r²SCAN shifted to the HSE06 gap run on ScNpZrO6 (P4_2nm, tetragonal) finished: direct absorption onset at α = 1 μm⁻¹ = 3.37 eV, calculated offset of the absorption onset above the band gap = 0.21 eV, direct absorption onset at α = 10 μm⁻¹ = 3.84 eV, linear absorption coefficient (direct transitions, 589 nm) = 0.00 per μm, ideal PCE at 0.5 μm absorber thickness (direct transitions only) = 1.4 %
r²SCAN+rVV10 shifted to the HSE06 gap run on Rb2SrCdBr6 (P2_1/c, monoclinic) finished: direct absorption onset at α = 1 μm⁻¹ = 4.81 eV, calculated offset of the absorption onset above the band gap = 0.13 eV, direct absorption onset at α = 10 μm⁻¹ = 5.16 eV, linear absorption coefficient (direct transitions, 589 nm) = 0.00 per μm, ideal PCE at 0.5 μm absorber thickness (direct transitions only) = 0.0 %
r²SCAN shifted to the HSE06 gap run on Na2Sb(SO4)F3 (Cmce, orthorhombic) finished: direct absorption onset at α = 1 μm⁻¹ = 6.12 eV, calculated offset of the absorption onset above the band gap = 0.13 eV, direct absorption onset at α = 10 μm⁻¹ = 6.18 eV, linear absorption coefficient (direct transitions, 589 nm) = 0.00 per μm, ideal PCE at 0.5 μm absorber thickness (direct transitions only) = 0.0 %
r²SCAN shifted to the HSE06 gap run on FrCuF3 (I4/mcm, tetragonal) finished: direct absorption onset at α = 1 μm⁻¹ = 5.09 eV, calculated offset of the absorption onset above the band gap = 0.13 eV, direct absorption onset at α = 10 μm⁻¹ = 5.22 eV, linear absorption coefficient (direct transitions, 589 nm) = 0.00 per μm, ideal PCE at 0.5 μm absorber thickness (direct transitions only) = 0.0 %
r²SCAN shifted to the HSE06 gap run on SrGdF5 (C2/c) finished: direct absorption onset at α = 1 μm⁻¹ = 9.39 eV, calculated offset of the absorption onset above the band gap = 0.12 eV, direct absorption onset at α = 10 μm⁻¹ = 10.07 eV, linear absorption coefficient (direct transitions, 589 nm) = 0.00 per μm, ideal PCE at 0.5 μm absorber thickness (direct transitions only) = 0.0 %
r²SCAN+U+rVV10 shifted to the HSE06 gap run on CaCo2Cl6 (C2/m) finished: direct absorption onset at α = 1 μm⁻¹ = 4.58 eV, calculated offset of the absorption onset above the band gap = 0.08 eV, direct absorption onset at α = 10 μm⁻¹ = 4.87 eV, linear absorption coefficient (direct transitions, 589 nm) = 0.00 per μm, ideal PCE at 0.5 μm absorber thickness (direct transitions only) = 0.0 %
r²SCAN+rVV10 shifted to the HSE06 gap run on Cs2LaYSe4 (P-3m1, trigonal) finished: direct absorption onset at α = 1 μm⁻¹ = 3.22 eV, calculated offset of the absorption onset above the band gap = 0.44 eV, direct absorption onset at α = 10 μm⁻¹ = 3.42 eV, linear absorption coefficient (direct transitions, 589 nm) = 0.00 per μm, ideal PCE at 0.5 μm absorber thickness (direct transitions only) = 2.3 %
r²SCAN+rVV10 shifted to the HSE06 gap run on MgGeS3 (C2/m, monoclinic) finished: direct absorption onset at α = 1 μm⁻¹ = 3.01 eV, calculated offset of the absorption onset above the band gap = 0.30 eV, direct absorption onset at α = 10 μm⁻¹ = 3.91 eV, linear absorption coefficient (direct transitions, 589 nm) = 0.00 per μm, ideal PCE at 0.5 μm absorber thickness (direct transitions only) = 4.3 %
r²SCAN shifted to the HSE06 gap run on Sr2Ti3O8 (C2/m, monoclinic) finished: direct absorption onset at α = 1 μm⁻¹ = 4.71 eV, calculated offset of the absorption onset above the band gap = 0.22 eV, direct absorption onset at α = 10 μm⁻¹ = 4.84 eV, linear absorption coefficient (direct transitions, 589 nm) = 0.00 per μm, ideal PCE at 0.5 μm absorber thickness (direct transitions only) = 0.0 %
r²SCAN shifted to the HSE06 gap run on LiCuMgF6 (P4_2nm, tetragonal) finished: direct absorption onset at α = 1 μm⁻¹ = 4.12 eV, calculated offset of the absorption onset above the band gap = 0.02 eV, direct absorption onset at α = 10 μm⁻¹ = 4.16 eV, linear absorption coefficient (direct transitions, 589 nm) = 0.00 per μm, ideal PCE at 0.5 μm absorber thickness (direct transitions only) = 0.0 %
r²SCAN shifted to the HSE06 gap run on SrCa3Ti4O12 (Pm, monoclinic) finished: direct absorption onset at α = 1 μm⁻¹ = 3.99 eV, calculated offset of the absorption onset above the band gap = 0.13 eV, direct absorption onset at α = 10 μm⁻¹ = 4.26 eV, linear absorption coefficient (direct transitions, 589 nm) = 0.00 per μm, ideal PCE at 0.5 μm absorber thickness (direct transitions only) = 0.0 %
r²SCAN shifted to the HSE06 gap run on HfZrSi2O8 (I-4m2) finished: direct absorption onset at α = 1 μm⁻¹ = 6.93 eV, calculated offset of the absorption onset above the band gap = 0.39 eV, direct absorption onset at α = 10 μm⁻¹ = 7.01 eV, linear absorption coefficient (direct transitions, 589 nm) = 0.00 per μm, ideal PCE at 0.5 μm absorber thickness (direct transitions only) = 0.0 %
r²SCAN shifted to the HSE06 gap run on Y2Hf2O5S2 (I4/mmm, tetragonal) finished: direct absorption onset at α = 1 μm⁻¹ = 3.78 eV, calculated offset of the absorption onset above the band gap = 0.23 eV, direct absorption onset at α = 10 μm⁻¹ = 4.88 eV, linear absorption coefficient (direct transitions, 589 nm) = 0.00 per μm, ideal PCE at 0.5 μm absorber thickness (direct transitions only) = 0.3 %
r²SCAN+rVV10 shifted to the HSE06 gap run on C10H16N4O7Zn (P-1, triclinic) finished: direct absorption onset at α = 1 μm⁻¹ = 4.86 eV, calculated offset of the absorption onset above the band gap = 0.17 eV, direct absorption onset at α = 10 μm⁻¹ = 5.10 eV, linear absorption coefficient (direct transitions, 589 nm) = 0.00 per μm, ideal PCE at 0.5 μm absorber thickness (direct transitions only) = 0.0 %
r²SCAN shifted to the HSE06 gap run on Y3RhO6 (R-3) finished: direct absorption onset at α = 1 μm⁻¹ = 3.99 eV, calculated offset of the absorption onset above the band gap = 0.12 eV, direct absorption onset at α = 10 μm⁻¹ = 4.13 eV, linear absorption coefficient (direct transitions, 589 nm) = 0.00 per μm, ideal PCE at 0.5 μm absorber thickness (direct transitions only) = 0.0 %
r²SCAN+U shifted to the HSE06 gap run on CoTi(PO4)2 (P-1, triclinic) finished: direct absorption onset at α = 1 μm⁻¹ = 3.55 eV, calculated offset of the absorption onset above the band gap = 0.04 eV, direct absorption onset at α = 10 μm⁻¹ = 3.87 eV, linear absorption coefficient (direct transitions, 589 nm) = 0.00 per μm, ideal PCE at 0.5 μm absorber thickness (direct transitions only) = 1.1 %